Calculated properties

PBEsol on HSE06 geometries gives a F-on-O substitution (FO) in monoclinic HfO2 (charge state 0, total spin 1/2, O site with CN = 3 (avg. O–Hf 2.08 Å), point group ≈ C1) a net spin on all the F atoms of 0.01 electrons, a net spin on all the Hf atoms of 0.63 electrons and a net spin on all the O atoms of 0.36 electrons.
DD-PBE0 on HSE06 geometries gives the F–P complex (FO–PSi) in low quartz (SiO2) (defect charge +1, electron spin 1/2, point symmetry ~C1) (remark: this charge is never the stable one) a net spin on all the F atoms of 0.00 electrons, a net spin on all the O atoms of 0.41 electrons, a net spin on all the P atoms of 0.59 electrons and a net spin on all the Si atoms of 0.01 electrons.
r²SCAN on HSE06 geometries predicts that the F–vacancy complex (FO–VZn) in wurtzite ZnO (P6_3mc, hexagonal) (defect charge 0, electron spin 1/2, point symmetry ~C1) has a net spin on all the F atoms of 0.00 electrons, a net spin on all the O atoms of 0.91 electrons and a net spin on all the Zn atoms of 0.09 electrons.
hybrid DFT (HSE06) predicts that the F–F complex (F_O–F_i) in bixbyite In2O3 (Ia-3, cubic) (defect charge +1, electron spin 1/2, point symmetry ~C1) has a net spin on all the F atoms of 0.03 electrons, a net spin on all the In atoms of -0.03 electrons and a net spin on all the O atoms of 1.00 electrons.